{"formula": "Ru(CH2CHCHCH2)(CO)3 on CO-precovered Ru(0001) (7.5 CO/nm²)", "case": "1.59 nm² cell", "xc": "rev-vdW-DF2", "shortest Ru(adsorbate)–Ru(surface) bond length [angstrom]": 2.62, "shortest C–Ru bond length between adsorbate and surface [angstrom]": 2.03, "shortest O–Ru bond length between adsorbate and surface [angstrom]": 2.18, "maximum Ru-C bond length within the adsorbate [angstrom]": 2.28, "r_max(C–C), adsorbate-internal bonds [angstrom]": 1.43, "maximum C-O bond length within the adsorbate [angstrom]": 1.24}